r2SCAN on HSE06 geometries run on α-quartz silica, fluorine–germanium defect pair (Fᵢ–Ge_{Si}), charge 0, spin 1/2, about C1 symmetry, nucleus: O with 2 Si at 1.61 Å, 2.75 Å from the atom with the most spin (remark: HSE06, which gave the structure, may spread the hole too far; in a test radical the isotropic part was over 25% off the all-electron value) finished: ¹⁷O hyperfine coupling (Axx + Ayy + Azz)/3 = -7.83 MHz, uniaxial hyperfine constant b of the oxygen-17 nucleus (A∥ = a + 2b) = -3.45 MHz